Calculated properties

Compound & Case & Theory & Remark & Result \\
\hline
a-HfO$_2$ slab with 6.7 surface OH per nm² & reaction [C6H6N]* + Ru(EtCp)2 → EtCp* + [C6H6N]Ru(EtCp) (Ru(EtCp)2 = bis(ethylcyclopentadienyl)ruthenium) at a full inhibitor layer of aniline (bound by aniline + OH* → C6H6N* + H2O; 4.2 per nm²), 1.19 nm² periodic slab, gas held at 10 Pa & transition-state theory on r²SCAN+rVV10 & not checked against measurements; from a constrained structure, not a true saddle; one patch of a glass that a learned potential made; with estimated vibrations & base-10 logarithm of the Arrhenius A factor for reaction from the adsorbed precursor state in s⁻¹ at 250 °C 12.5; log10[k(250 °C)/s⁻¹] for the adsorbed precursor state reacting -42.7 \\
a-SiO$_2$ slab with 4.1 surface OH per nm² & reaction O-H* + Hf(MeCp)2Me(OMe) → O-Hf(MeCp)2(OMe)* + CH4 (Hf(MeCp)2Me(OMe) = methoxo(methyl)bis(methylcyclopentadienyl)hafnium) at a full inhibitor layer of (dimethylamino)trimethylsilane (bound by SiMe3(NMe2) + H* → SiC3H9* + C2H7N; 2.8 per nm²), less one molecule per cell,, 1.45 nm² periodic slab, gas held at 10 Pa & transition-state theory on r²SCAN+rVV10 & not checked against measurements; one patch of a glass that a learned potential made; the slab has a lower form; with estimated vibrations & base-10 logarithm of the Arrhenius A factor for reaction from the adsorbed precursor state in s⁻¹ at 250 °C 11.2; log10[k(250 °C)/s⁻¹] for the adsorbed precursor state reacting -0.6 \\
a-Al$_2$O$_3$ slab with 7.2 surface OH per nm² & reaction O-[C3H9Si]* + GaCl3 → O-GaCl2* + [C3H9Si]Cl at a full inhibitor layer of (dimethylamino)trimethylsilane (bound by SiMe3(NMe2) + H* → SiC3H9* + C2H7N; 2.7 per nm²), less one molecule per cell,, 1.11 nm² periodic slab, gas held at 10 Pa & transition-state theory on r²SCAN+rVV10 & not checked against measurements; one patch of a glass that a learned potential made; the slab has a lower form; with estimated vibrations & base-10 logarithm of the Arrhenius A factor for reaction from the adsorbed precursor state in s⁻¹ at 250 °C 13.1; log10[k(250 °C)/s⁻¹] for the adsorbed precursor state reacting -6.9 \\
bare Ru(0001) & reaction [C5H6O2]H* + RuCp2 → [C5H6O2]Ru(C5H5)* + CpH (RuCp2 = bis(cyclopentadienyl)ruthenium) at a full inhibitor layer of acetylacetone (enol) (bound by Hacac → C5H7O2* + ½ H2; 2.5 per nm²), less one molecule per cell,, 1.57 nm² cell, gas at 10 Pa & transition-state theory on r²SCAN+rVV10 & not checked against measurements; from a constrained structure, not a true saddle; with estimated vibrations & base-10 logarithm of the Arrhenius A factor for reaction from the adsorbed precursor state in s⁻¹ at 250 °C 12.1; log10[k(250 °C)/s⁻¹] for the adsorbed precursor state reacting 3.4 \\
(110) face of silicon in which every outermost atom carries one hydrogen atom & reaction GeH4 → GeH3* + H* (opening one of the surface's Si-Si bonds), 1.25 nm² periodic slab, gas held at 10 Pa & transition-state theory on r²SCAN+rVV10 & this method missed its lab check on sticking probabilities; with estimated vibrations & base-10 logarithm of the Arrhenius A factor for reaction from the adsorbed precursor state in s⁻¹ at 250 °C 11.6; log10[k(250 °C)/s⁻¹] for the adsorbed precursor state reacting -11.9 \\
bare Mo(110) & reaction Mo(NMe2)4 → Mo(NMe2)3* + NMe2* (Mo(NMe2)4 = tetrakis(dimethylamido)molybdenum) at a full inhibitor layer of acetylacetone (enol) (bound by Hacac → C5H7O2* + ½ H2; 3.3 per nm²), less one molecule per cell,, 1.54 nm² cell, gas at 10 Pa & transition-state theory on r²SCAN+rVV10 & not checked against measurements; a structure isn't fully relaxed; from a constrained structure, not a true saddle; with estimated vibrations & base-10 logarithm of the Arrhenius A factor for reaction from the adsorbed precursor state in s⁻¹ at 250 °C 9.4; log10[k(250 °C)/s⁻¹] for the adsorbed precursor state reacting -5.9 \\
bare W(110) & reaction Mo(NMe2)4 → Mo(NMe2)3* + NMe2* (Mo(NMe2)4 = tetrakis(dimethylamido)molybdenum) at a full inhibitor layer of butanethiol (bound by BuSH → C4H9* + S* + ½ H2; 2.7 per nm²), 1.48 nm² cell, gas at 10 Pa & transition-state theory on r²SCAN+rVV10 & not checked against measurements; an unconfirmed saddle; the inhibitors move aside, over an unknown barrier; with estimated vibrations & base-10 logarithm of the Arrhenius A factor for reaction from the adsorbed precursor state in s⁻¹ at 250 °C 8.6; log10[k(250 °C)/s⁻¹] for the adsorbed precursor state reacting -8.1 \\
a-TiO$_2$ slab with 4.1 surface OH per nm² & reaction O-H* + Hf(NMe2)4 → O-Hf(NMe2)3* + HNMe2 (Hf(NMe2)4 = tetrakis(dimethylamido)hafnium) at a full inhibitor layer of butylphosphonic acid (bound by BuPO3H2 + OH* → PC4H10O3* + H2O; 3.4 per nm²), 1.46 nm² periodic slab, gas held at 10 Pa & transition-state theory on r²SCAN+rVV10 & not checked against measurements; from a constrained structure, not a true saddle; one patch of a glass that a learned potential made; with estimated vibrations & base-10 logarithm of the Arrhenius A factor for reaction from the adsorbed precursor state in s⁻¹ at 250 °C 9.2; log10[k(250 °C)/s⁻¹] for the adsorbed precursor state reacting -49.0 \\
non-crystalline Si$_3$N$_4$ with 4.3 surface NH$_2$ and 4.3 surface NH per square nanometer & reaction [CHO2]* + Ru(EtCp)2 → EtCp* + [CHO2]Ru(EtCp) (Ru(EtCp)2 = bis(ethylcyclopentadienyl)ruthenium) at a full inhibitor layer of HCOOH (bound by HCOOH + NH2* → CHO2* + NH3; 4.3 per nm²), 1.16 nm² periodic slab, gas held at 10 Pa & transition-state theory on r²SCAN+rVV10 & not checked against measurements; a higher saddle may lie on the way; from a constrained structure, not a true saddle; its edge-sharing tetrahedra may be unusually reactive; one patch of a glass that a learned potential made; the slab has a lower form; with estimated vibrations & base-10 logarithm of the Arrhenius A factor for reaction from the adsorbed precursor state in s⁻¹ at 250 °C 12.9; log10[k(250 °C)/s⁻¹] for the adsorbed precursor state reacting -27.5 \\
bare TiN(100) & reaction [C4H9S]* + MoOF4 → F* + [C4H9S]MoOF3* at a full inhibitor layer of butanethiol (bound by BuSH → C4H9S* + ½ H2; 5.6 per nm²), less one molecule per cell,, 1.78 nm² cell, gas at 10 Pa & transition-state theory on r²SCAN+rVV10 & not checked against measurements; from a constrained structure, not a true saddle; the adsorbed precursor is ionized, so this holds only at about one per cell; the rate leaves out the wait in a deeper state, so may be far too fast; the reference layer relaxed to a lower form; the top may be a constrained point on the way into the layer; with estimated vibrations & base-10 logarithm of the Arrhenius A factor for reaction from the adsorbed precursor state in s⁻¹ at 400 °C 12.2; log10[k(400 °C)/s⁻¹] for the adsorbed precursor state reacting 8.8 \\
Mo native oxide, modeled as a-MoO$_3$ with 4.1 OH/nm² & reaction [C6H6N]* + MoO2Cl2 → Cl* + [C6H6N]MoO2Cl at a full inhibitor layer of aniline (bound by aniline + OH* → C6H6N* + H2O; 2.7 per nm²), 1.46 nm² periodic slab, gas held at 10 Pa & transition-state theory on r²SCAN+rVV10 & not checked against measurements; an unconfirmed saddle; one patch of a glass that a learned potential made; with estimated vibrations & base-10 logarithm of the Arrhenius A factor for reaction from the adsorbed precursor state in s⁻¹ at 400 °C 13.2; log10[k(400 °C)/s⁻¹] for the adsorbed precursor state reacting 3.8 \\
bare Cu(111) surface & reaction [C8H20NSi]* + Hf(NMe2)4 → NMe2* + [C8H20NSi]Hf(NMe2)3* (Hf(NMe2)4 = tetrakis(dimethylamido)hafnium) at a full inhibitor layer of butyl(dimethylamino)dimethylsilane (bound by SiMe2(nBu)(NMe2) → SiC8H20N* + ½ H2; 1.3 per nm²), 1.48 nm² periodic slab, gas held at 10 Pa & transition-state theory on r²SCAN+rVV10 & not checked against measurements; from a constrained structure, not a true saddle; with estimated vibrations & base-10 logarithm of the Arrhenius A factor for reaction from the adsorbed precursor state in s⁻¹ at 250 °C 9.9; log10[k(250 °C)/s⁻¹] for the adsorbed precursor state reacting -11.0 \\
Si0.5Ge0.5(100)-(2×1), with one H on each dimer atom & reaction Ge-H* + PH3 → Ge-PH2* + H2, 1.22 nm² cell, gas at 10 Pa & transition-state theory on r²SCAN+rVV10 & this method missed its lab check on sticking probabilities; one random arrangement of the alloy; with estimated vibrations & base-10 logarithm of the Arrhenius A factor for reaction from the adsorbed precursor state in s⁻¹ at 250 °C 11.0; log10[k(250 °C)/s⁻¹] for the adsorbed precursor state reacting -8.2 \\